Crystal & Symmetry & Functional & Average DOS within approximately ±0.4 eV of the Fermi level [states/eV per atom] \\
\hline
Hf₆MnZn₅ & Immm, orthorhombic & r²SCAN & 0.424 \\